| compound | system | functional | remark | forward intrinsic coercive field (maximum-slope estimate from the switching path) [MV/cm] | backward-switching intrinsic E_c, from the steepest gradient of the energy–polarization path [MV/cm] |
|---|---|---|---|---|---|
| wurtzite Al0.75Sc0.25N containing 12.5 at.% yttrium relative to total cations | stress-free, one quasi-random Al30Sc12Y6N48 cell, uniform polarization reversal through the layered hexagonal structure | PBEsol | the same calculation in r2SCAN+rVV10 missed its lab check; real films switch at far lower fields | 11.2 | 11.3 |